{"compound": "Sr5Ir2IF", "space_group": "I4/mcm", "method": "a learned potential, on a structure that the potential relaxed and DFT didn't", "volume of the MLFF-optimized structure without DFT optimization [Å3/atom]": 28.92, "ΔEf with both energy and relaxation from an ML potential instead of DFT [eV/atom]": -1.010, "MLIP energy above competing phases (MLIP-relaxed structure, no DFT relaxation) [meV per atom]": 146}
{"compound": "AgSr8Sn7O24", "space_group": "P-1", "method": "a learned potential, on a structure that the potential relaxed and DFT didn't", "volume of the MLFF-optimized structure without DFT optimization [Å3/atom]": 12.98, "ΔEf with both energy and relaxation from an ML potential instead of DFT [eV/atom]": -2.401, "MLIP energy above competing phases (MLIP-relaxed structure, no DFT relaxation) [meV per atom]": 55}
{"compound": "Zn2Hf3Se8", "space_group": "P4332", "method": "a learned potential, on a structure that the potential relaxed and DFT didn't", "volume of the MLFF-optimized structure without DFT optimization [Å3/atom]": 24.53, "ΔEf with both energy and relaxation from an ML potential instead of DFT [eV/atom]": -1.239, "MLIP energy above competing phases (MLIP-relaxed structure, no DFT relaxation) [meV per atom]": 115}
{"compound": "Ca2RhSb", "space_group": "Fm-3m", "method": "a learned potential, on a structure that the potential relaxed and DFT didn't", "volume of the MLFF-optimized structure without DFT optimization [Å3/atom]": 23.24, "ΔEf with both energy and relaxation from an ML potential instead of DFT [eV/atom]": -0.530, "MLIP energy above competing phases (MLIP-relaxed structure, no DFT relaxation) [meV per atom]": 323}
{"compound": "In20Ti3N24", "space_group": "P31m", "method": "a learned potential, on a structure that the potential relaxed and DFT didn't", "volume of the MLFF-optimized structure without DFT optimization [Å3/atom]": 15.17, "ΔEf with both energy and relaxation from an ML potential instead of DFT [eV/atom]": -0.172, "MLIP energy above competing phases (MLIP-relaxed structure, no DFT relaxation) [meV per atom]": 90}
{"compound": "LiCd7Zn24HTe31", "space_group": "R3m", "method": "a learned potential, on a structure that the potential relaxed and DFT didn't", "volume of the MLFF-optimized structure without DFT optimization [Å3/atom]": 29.01, "ΔEf with both energy and relaxation from an ML potential instead of DFT [eV/atom]": -0.530, "MLIP energy above competing phases (MLIP-relaxed structure, no DFT relaxation) [meV per atom]": 48}
{"compound": "Ta4Hg2GaC2", "space_group": "P63/mmc", "method": "a learned potential, on a structure that the potential relaxed and DFT didn't", "volume of the MLFF-optimized structure without DFT optimization [Å3/atom]": 15.27, "ΔEf with both energy and relaxation from an ML potential instead of DFT [eV/atom]": -0.482, "MLIP energy above competing phases (MLIP-relaxed structure, no DFT relaxation) [meV per atom]": 35}
{"compound": "Na3Bi2O6", "space_group": "C2", "method": "a learned potential, on a structure that the potential relaxed and DFT didn't", "volume of the MLFF-optimized structure without DFT optimization [Å3/atom]": 14.56, "ΔEf with both energy and relaxation from an ML potential instead of DFT [eV/atom]": -1.345, "MLIP energy above competing phases (MLIP-relaxed structure, no DFT relaxation) [meV per atom]": 53}
{"compound": "NaBa2BO4", "space_group": "Pmn21", "method": "a learned potential, on a structure that the potential relaxed and DFT didn't", "volume of the MLFF-optimized structure without DFT optimization [Å3/atom]": 17.19, "ΔEf with both energy and relaxation from an ML potential instead of DFT [eV/atom]": -2.730, "MLIP energy above competing phases (MLIP-relaxed structure, no DFT relaxation) [meV per atom]": 124}
{"compound": "CuZr2N3", "space_group": "R-3m", "method": "a learned potential, on a structure that the potential relaxed and DFT didn't", "volume of the MLFF-optimized structure without DFT optimization [Å3/atom]": 13.12, "ΔEf with both energy and relaxation from an ML potential instead of DFT [eV/atom]": -1.273, "MLIP energy above competing phases (MLIP-relaxed structure, no DFT relaxation) [meV per atom]": 47}
{"compound": "Ca5Tb4Ge10", "space_group": "Cmmm", "method": "a learned potential, on a structure that the potential relaxed and DFT didn't", "volume of the MLFF-optimized structure without DFT optimization [Å3/atom]": 23.27, "ΔEf with both energy and relaxation from an ML potential instead of DFT [eV/atom]": -0.722, "MLIP energy above competing phases (MLIP-relaxed structure, no DFT relaxation) [meV per atom]": 35}
{"compound": "AuNb3N4", "space_group": "R-3m", "method": "a learned potential, on a structure that the potential relaxed and DFT didn't", "volume of the MLFF-optimized structure without DFT optimization [Å3/atom]": 11.62, "ΔEf with both energy and relaxation from an ML potential instead of DFT [eV/atom]": -0.697, "MLIP energy above competing phases (MLIP-relaxed structure, no DFT relaxation) [meV per atom]": 286}
{"compound": "TiRe8Si", "space_group": "Pm", "method": "a learned potential, on a structure that the potential relaxed and DFT didn't", "volume of the MLFF-optimized structure without DFT optimization [Å3/atom]": 14.58, "ΔEf with both energy and relaxation from an ML potential instead of DFT [eV/atom]": -0.079, "MLIP energy above competing phases (MLIP-relaxed structure, no DFT relaxation) [meV per atom]": 133}
{"compound": "Sr3TaF11", "space_group": "P21/c", "method": "a learned potential, on a structure that the potential relaxed and DFT didn't", "volume of the MLFF-optimized structure without DFT optimization [Å3/atom]": 13.91, "ΔEf with both energy and relaxation from an ML potential instead of DFT [eV/atom]": -3.927, "MLIP energy above competing phases (MLIP-relaxed structure, no DFT relaxation) [meV per atom]": 27}
{"compound": "CsTa15Nb10Te6Se4", "space_group": "P4", "method": "a learned potential, on a structure that the potential relaxed and DFT didn't", "volume of the MLFF-optimized structure without DFT optimization [Å3/atom]": 23.57, "ΔEf with both energy and relaxation from an ML potential instead of DFT [eV/atom]": -0.390, "MLIP energy above competing phases (MLIP-relaxed structure, no DFT relaxation) [meV per atom]": 39}
{"compound": "Ca4ZrGe3", "space_group": "P-31m", "method": "a learned potential, on a structure that the potential relaxed and DFT didn't", "volume of the MLFF-optimized structure without DFT optimization [Å3/atom]": 25.58, "ΔEf with both energy and relaxation from an ML potential instead of DFT [eV/atom]": -0.580, "MLIP energy above competing phases (MLIP-relaxed structure, no DFT relaxation) [meV per atom]": 132}
{"compound": "La3Al2N3", "space_group": "I4/mmm", "method": "a learned potential, on a structure that the potential relaxed and DFT didn't", "volume of the MLFF-optimized structure without DFT optimization [Å3/atom]": 17.99, "ΔEf with both energy and relaxation from an ML potential instead of DFT [eV/atom]": -1.100, "MLIP energy above competing phases (MLIP-relaxed structure, no DFT relaxation) [meV per atom]": 153}
{"compound": "Ti24Os5Sb3", "space_group": "Im-3", "method": "a learned potential, on a structure that the potential relaxed and DFT didn't", "volume of the MLFF-optimized structure without DFT optimization [Å3/atom]": 16.42, "ΔEf with both energy and relaxation from an ML potential instead of DFT [eV/atom]": -0.324, "MLIP energy above competing phases (MLIP-relaxed structure, no DFT relaxation) [meV per atom]": 61}
{"compound": "CsHf3TiN5", "space_group": "R3m", "method": "a learned potential, on a structure that the potential relaxed and DFT didn't", "volume of the MLFF-optimized structure without DFT optimization [Å3/atom]": 13.19, "ΔEf with both energy and relaxation from an ML potential instead of DFT [eV/atom]": -1.534, "MLIP energy above competing phases (MLIP-relaxed structure, no DFT relaxation) [meV per atom]": 77}
{"compound": "Ta3WGe4As4", "space_group": "P4mm", "method": "a learned potential, on a structure that the potential relaxed and DFT didn't", "volume of the MLFF-optimized structure without DFT optimization [Å3/atom]": 16.50, "ΔEf with both energy and relaxation from an ML potential instead of DFT [eV/atom]": -0.305, "MLIP energy above competing phases (MLIP-relaxed structure, no DFT relaxation) [meV per atom]": 72}
{"compound": "CsTi3W6Si18N36", "space_group": "P-6m2", "method": "a learned potential, on a structure that the potential relaxed and DFT didn't", "volume of the MLFF-optimized structure without DFT optimization [Å3/atom]": 13.04, "ΔEf with both energy and relaxation from an ML potential instead of DFT [eV/atom]": -1.051, "MLIP energy above competing phases (MLIP-relaxed structure, no DFT relaxation) [meV per atom]": 73}
{"compound": "BaRe2B2", "space_group": "I4/mmm", "method": "a learned potential, on a structure that the potential relaxed and DFT didn't", "volume of the MLFF-optimized structure without DFT optimization [Å3/atom]": 18.71, "ΔEf with both energy and relaxation from an ML potential instead of DFT [eV/atom]": 0.014, "MLIP energy above competing phases (MLIP-relaxed structure, no DFT relaxation) [meV per atom]": 269}
{"compound": "RbHf2W5Bi", "space_group": "P4/nmm", "method": "a learned potential, on a structure that the potential relaxed and DFT didn't", "volume of the MLFF-optimized structure without DFT optimization [Å3/atom]": 22.42, "ΔEf with both energy and relaxation from an ML potential instead of DFT [eV/atom]": -0.073, "MLIP energy above competing phases (MLIP-relaxed structure, no DFT relaxation) [meV per atom]": 117}
{"compound": "CdSe3I2", "space_group": "P-1", "method": "a learned potential, on a structure that the potential relaxed and DFT didn't", "volume of the MLFF-optimized structure without DFT optimization [Å3/atom]": 33.23, "ΔEf with both energy and relaxation from an ML potential instead of DFT [eV/atom]": -0.317, "MLIP energy above competing phases (MLIP-relaxed structure, no DFT relaxation) [meV per atom]": 36}